| Formula | Symmetry | Case | experiment | Theory | Result |
|---|---|---|---|---|---|
| zinc monoselenide | I4/mmm | - | - | LDA | density of states within about 0.2 eV of the Fermi energy 0.191 states/eV per atom; mean Fermi velocity ⟨vF⟩ 3.964 10⁵ m/s |
| Pb₃Zn₂Te₅ | R3̄m | - | - | LDA | density of states within about 0.2 eV of the Fermi energy 0.079 states/eV per atom |
| GaB₄P₅ | R3m | -1.5% equibiaxial strain in (0001) | - | HSE06 | density of states within about 0.2 eV of the Fermi energy 0.064 states/eV per atom |
| CaFe₅ | P6/mmm | - | - | LDA (VWN) | density of states within about 0.2 eV of the Fermi energy 1.143 states/eV per atom; spin polarization ratio near the Fermi energy -20.84 %; maximum site-projected spin moment 2.310 μB |
| Mo2Ni7 | C2/m | - | - | MGGAC | density of states within about 0.2 eV of the Fermi energy 0.874 states/eV per atom |
| UPS | I4/mmm | - | UPS (ZrSiS type, P4/nmm): ordered moment = 1.6 μB (for U) | N12 | density of states within about 0.2 eV of the Fermi energy 1.496 states/eV per atom; spin polarization ratio near the Fermi energy 65.94 %; maximum site-projected spin moment 1.776 μB |
| Ti₄Mo₃ | Cm | -2% equibiaxial strain in (010) | - | HSE06 | density of states within about 0.2 eV of the Fermi energy 0.754 states/eV per atom; energy difference ΔE with respect to the unstrained lattice 12.75 meV atom⁻¹; mean biaxial stress (tension positive) -6.427 GPa |
| FePt2Pd | Pmmm | - | - | vdW-DF-cx | density of states within about 0.2 eV of the Fermi energy 0.944 states/eV per atom; mean Fermi velocity ⟨vF⟩ 3.655 10⁵ m/s; spin polarization ratio near the Fermi energy -3.49 %; maximum site-projected spin moment 3.106 μB |
| PdPtB | P2/m | +1.5% equibiaxial strain in (001) | - | BLYP | density of states within about 0.2 eV of the Fermi energy 0.283 states/eV per atom |
| CaCoNiGe₂ | I4̄m2 | -1% equibiaxial strain in (001) | - | LDA | density of states within about 0.2 eV of the Fermi energy 0.761 states/eV per atom; maximum site-projected spin moment 0.000 μB |
| NiSiP₂ | P4̄m2 | -0.5% equibiaxial strain in (001) | - | MS2 | density of states within about 0.2 eV of the Fermi energy 0.374 states/eV per atom; mean Fermi velocity ⟨vF⟩ 5.022 10⁵ m/s |
| ScTa2Ga4 | I4/mmm | +1.5% biaxial strain in the (001) plane, other dimensions held | - | r2SCAN+SOC | density of states within about 0.2 eV of the Fermi energy 0.360 states/eV per atom; energy difference ΔE with respect to the unstrained lattice 7.654 meV atom⁻¹; mean biaxial stress (tension positive) 4.613 GPa |